Calculated properties

Q: What does HSE06 give for B on Ga's site next to a vacancy of Ga in zinc-blende GaAs (space group F-43m) (charge -1, spin 1, about Cs symmetry, nucleus: As with 4 Ga at 2.45 to 2.48 Å, 7.9 Å from the atom with the most spin, mean of 2 alike)?
A: The quadrupole coupling constant e²qQ/h of ⁷⁵As is 12.6 MHz, the EFG asymmetry parameter η is 0.80, the Voronoi spin population of the atom is 0.041 electrons, the s contribution to the site's PAW-sphere spin magnetisation is 0.001 electrons and the PAW-sphere p spin population of the atom is 0.024 electrons.

Task: estimate the transition-state theory with Eckart tunneling on ωB97M-V//ωB97X-D3(BJ) (ωB97X-V for some structures) result for W(CH₃)₆ + AlH₃ → WH(CH₃)₅ + AlH₂(CH₃) (gas-phase ligand exchange) (remark: not checked against measurements; overstated, as the saddle lies below the reactants).
Answer: log10 of the per-collision reaction probability at 100 °C in the high-pressure limit -1.9, log10 of the per-collision reaction probability at 200 °C in the high-pressure limit -2.4, log10 of the per-collision reaction probability at 300 °C in the high-pressure limit -2.7 and log10 of the per-collision reaction probability at 400 °C in the high-pressure limit -2.9

Task: estimate the HSE06 result for the Y-O pair (Y(Al)–Oᵢ) in sapphire (Al₂O₃) (charge +1, spin 1/2, about C1 symmetry, nucleus: O with 1 O at 1.32 Å, 2 Al at 1.90 to 2.09 Å and 1 Y at 2.44 Å, 1.32 Å from the atom with the most spin).
Answer: oxygen-17 hyperfine interaction tensor eigenvalue closest to zero 28.1 MHz, ¹⁷O HFC principal value Aii (second largest in magnitude) 31.0 MHz, largest-magnitude principal value of the ¹⁷O hyperfine tensor -134 MHz and core contribution to the ¹⁷O Fermi contact term 43.0 MHz

Task: estimate the RPBE//r2SCAN+rVV10 result for the etch step (*O)2Si(CH3)2 + HF(g) + H2O(g) → (*O)2SiF(CH3) + CH4(g) + H2O(g) (HF replacing CH3, with H2O as the proton's relay) on a-SiO₂ surface at a coverage of 4.1 Si-CH₃ nm⁻² (Si site, starting coordination 2 O (1.64, 1.65 Å) + 2 C (1.84, 1.85 Å), rupture of the 1.85 Å bond, lateral cell area 1.45 nm²) (remark: not checked against measurements; one patch of a glass that a learned potential made; one site of one small amorphous model).
Answer: simultaneous adsorption energy of both reactant molecules (below zero when bound) -0.41 eV

Q: What does r2SCAN+rVV10//rev-vdW-DF2 give for the reaction Ru(acac)2(CO)2* → Ru(acac)(CO)2* + acac* on Ru(0001) precovered with 5.0 CH3 per nm² (1.59 nm² cell, acac: acetylacetonate) (remark: the same calculation in rev-vdW-DF2 missed its lab check on clean surfaces' barriers; any barrier to entering the layer is left out)?
A: The transition-state energy referenced to the vapour-phase reactant is -0.49 eV.

Task: estimate the PBEsol on HSE06 geometries result for Re on Ti's site in tetragonal SrTiO3 (space group I4/mcm) (charge +1, spin 1, about C1 symmetry, nucleus: Ti with 6 O at 1.90 to 2.00 Å, 3.91 Å from the atom with the most spin) (remark: not checked against measurements; some of the distortion may be the host's own).
Answer: quadrupole coupling constant eQV_zz/h for titanium-47 -3.60 MHz

Q: What does r²SCAN give for Mg at the Ir/TiN coincidence phase boundary with (111) planes facing each other and Ti-terminated TiN (solute at its lowest-energy site, one per 1.02 nm², with TiN strained 0.8% and 0.8% to fit a 16:13 surface-cell match at 13.9° rotation) (remark: an idealized interface, with no sites tried inside the TiN)?
A: The r_min(Mg–Ir) measured from the solute is 2.71 Å, the QTAIM charge of the Mg solute is 1.64 e, the on-site moment of the Mg solute by Hirshfeld population analysis is 0.00 μ_B and the Voronoi volume of the Mg solute is 14.7 Å3.

Q: What does optB88-vdW//rev-vdW-DF2 give for decomposition of SiH₂I₂* to SiH₂I* + I* on Ru/Si-terminated RuSi(110) in the CsCl structure type, preloaded with 5.1 I/nm² (0.97 nm² of surface per periodic cell) (remark: not checked against measurements)?
A: The reaction energy with each species adsorbed separately is -0.28 eV.

Task: estimate the HSE06-D3(BJ)//r2SCAN+rVV10 result for the etch step H2O2(g) → H2O (near the surface, with no covalent bond to it) + O (on the site's neighbour Si and the site's own Si), with the surface's Si-Si (the named bond) parted (the first reaction of H2O2 near the Si-Si back bond of (*Si)2(*SiH)Si(OH)) on Si(100)-(2×1):H with one H per dimer atom (computational cell spanning 1.18 nm² in the surface plane) (remark: not checked against measurements).
Answer: pre-reaction adsorption energy (negative = favorable) -0.46 eV and relative energy of the product (separated reactants = 0) -5.21 eV

Q: What does r2SCAN+rVV10//rev-vdW-DF2 give for CHCHCHC adsorbed on Ir(100) (remark: the same calculation in rev-vdW-DF2 missed its lab check)?
A: The ΔE_form (ref. CH₄(g) and H₂(g)) is 3.43 eV.

Q: What does binary-encounter-Bethe (BEB) theory on G0W0 levels//ωB97X-D3(BJ) give for gaseous BCl(NMe2)2 (name: chlorobis(dimethylamino)borane) (remark: not checked against measurements)?
A: The Maxwellian electron-impact ionization rate coefficient at Te = 2 eV is 5.9e-16 m³/s, the Maxwellian electron-impact ionization rate coefficient at Te = 3 eV is 4.5e-15 m³/s, the Maxwellian electron-impact ionization rate coefficient at Te = 5 eV is 2.9e-14 m³/s and the Maxwellian electron-impact ionization rate coefficient at Te = 10 eV is 1.5e-13 m³/s.

Q: What does r²SCAN give for an O atom (bonded to 1 In and 2 Ga; 3.00 Å from the defect) at interstitial H (charge -1; as H on metal; nearest metals Ga at 1.6 Å, Ga at 2.2 Å, Ga at 2.6 Å, In at 2.8 Å and Ga at 3.1 Å) in a-InGaO (In:Ga = 1:2) (remark: not checked against measurements; a learned potential made the glass; usually not the lowest form at this charge; without the cell's charged background, about 0.2 eV higher per unit of positive charge; with the core hole its sign may differ)?
A: The initial-state O 1s core-level binding energy shift relative to the O average in the defect-free film is 0.46 eV and the O 1s binding energy shift in the initial-state approximation, relative to the same atom without the defect is -0.02 eV.

Task: estimate the LAK on r2SCAN geometries result for an O atom (bonded to 4 In at 2.20 to 2.33 Å) in a-InZnO (In:Zn = 2:1) (pristine, quenched model 6) (remark: such values missed their lab check; a learned potential made the glass).
Answer: ¹⁷O C_Q 1.68 MHz

Q: What does PBEsol give for W-site V impurity at the screw dislocation (b = 1/2⟨111⟩) in W (space group No. 229) (b = 1/2⟨111⟩, line direction ⟨111⟩, defect spacing of 8.2 Å along the line)?
A: The dNN(V) in the bulk is 2.71 Å and the Lowdin charge of V, bulk is 0.33 e.

Task: estimate the HSE06-D3(BJ)//r2SCAN+rVV10 result for a neutral N atom on Ge's site in H-passivated Ge(001)-(2×1) (cell cross-section 1.28 nm² parallel to the surface) (remark: r2SCAN+rVV10 missed its lab check; includes a rearrangement of the surface; may include the trapping of the dopant's carrier).
Answer: segregation energy from layer 9 to layer 2, negative if favorable -0.96 eV, E_seg(9→3), inter-row site, negative = favourable 0.23 eV and segregation energy from the ninth to the fourth atomic layer (between the dimer rows), negative if favourable 0.13 eV

Q: What does HISS give for a F-for-O substitution (F(O)) in hexagonal La₂O₃ (space group No. 164) (6-fold La-coordinated O site, mean distance 2.73 Å, total magnetic moment 1 μB for q = 0 and 0 μB for q = -1, metastable configuration for q = -1) (remark: from an extrapolated curve; such barriers missed their lab check, and real ones can be far lower)?
A: The Marcus barrier height for electron trapping at the defect with charge 0 is 0.10 eV.

Task: estimate the result of a collision-limit estimate on CCSD(T)//PBE0-D3(BJ) with Lindemann falloff for the gas-phase reaction CH3CH2NCH2 → C2H5 + CH2N (remark: not checked against measurements).
Answer: log10(k_max / s⁻¹) at 300 °C in 100 Pa N₂, with k_max an upper bound on the rate constant -8.6

Task: estimate the ωB97M-V/SMD//B3LYP-D4 result for the first intermediate in the aqueous oxidation of the In-P bond of In(OH)2(H2O)-PH2 (a cluster model of InP) by H2O2 with H3O⁺ (3 further explicit waters, etchant at 1 mol/L, its parts already together, multistep oxidation; at this point: with the bond whole and no new group other than water on the metal after the oxidant has split).
Answer: In-P Wiberg bond order (bond to the leaving group) 0.52

Task: estimate the r2SCAN on HSE06 geometries result for the F-Ti pair (F(O)–Ti(Hf)) in HfZrO₄ (space group No. 7) (polar orthorhombic phase, Hf and Zr in alternate (001) planes, charge 0, spin 1/2, on the O site with 2 Hf and 1 Zr at a mean 2.11 Å, about C1 symmetry, nucleus: O with 1 Hf at 2.02 Å, 1 Zr at 2.11 Å and 1 Ti at 2.12 Å, 2.12 Å from the atom with the most spin) (remark: in a test radical the isotropic part was over 25% off the all-electron value).
Answer: isotropic ¹⁷O hyperfine constant A_iso -0.01 MHz and anisotropic ¹⁷O hyperfine coupling constant b (A∥ = a + 2b) -1.88 MHz

Task: estimate the PBEsol result for Sr-doped Pbcn HfO₂ with 3.12% of the cation sites substituted, charge-compensating vacancies on 1.56% of the O sites and additional uncompensated vacancies on 1.56% of the O sites (zero pressure, one Hf₃₁SrO₆₂ SQS) (remark: not checked against measurements).
Answer: min(apc, bpc, cpc) 4.930 Å, intermediate pseudo-cubic cell parameter 5.196 Å and longest cell edge in the pseudocubic setting 5.679 Å

Task: estimate the r2SCAN+rVV10 result for the reaction W-O + H2S → W-SH + H-O of one molecule with one W-O bond in amorphous WO3 (at one 1.93 Å bond picked as typical, with the attacked W bonded to 6 O, and the leaving O to 2 W at an angle of 109° to the bond, with the molecule beside it, before it reacts) (remark: a learned potential made the glass; its cells are open ones, with large voids).
Answer: atoms-in-molecules (AIM) charge on the W undergoing attack 3.07 e, net Bader charge on the departing O -1.04 e, Bader charge of the molecule-derived S 0.06 e and Bader charge on the transferred H atom 0.00 e

Task: estimate the HSE06 result for a Si atom (bonded to 4 N at 1.73 to 1.80 Å; 1.7 Å from the defect's centre; 3.8 Å into the amorphous Si3N4 from the interface) at an N dangling bond (backed by two Si) (charge +1; spin moment 2 μB; 4.5 Å into the amorphous Si3N4 from the interface) in a stack of SiO₂-on-Si₃N₄ structure (remark: one small model of the interface; its carriers may lie in a trap of the stack's own; this charge may be bound only by the small cell).
Answer: IAO atomic charge of silicon in the electronic ground state 1.48 e

Q: What does CCSD(T)//ωB97X-D3(BJ) give for the gas-phase dissociative electron attachment e⁻ + YPhCl2 → YPhCl + Cl⁻ (remark: not checked against measurements)?
A: The thermochemical threshold Eth(0 K) is 1.82 eV.

Q: What does HSE06 ΔSCF on r2SCAN+rVV10 geometries give for an F atom (bonded to Si of the surface; F-surface Si 1.63 Å) of reacted SF6 (split into F4S (with no bond to the surface) and 2 × F (on Si)) on OH/H-terminated Si₀.₅Ge₀.₅(100) (OH on Si and H on Ge of each dimer, alternating sides along the row) (surface concentration Γ = 0.82 nm⁻²) (remark: not checked against measurements; one random arrangement of the alloy; other products may be lower)?
A: The F 1s binding energy minus that of F bonded to S in gaseous SF₆ is -4.79 eV.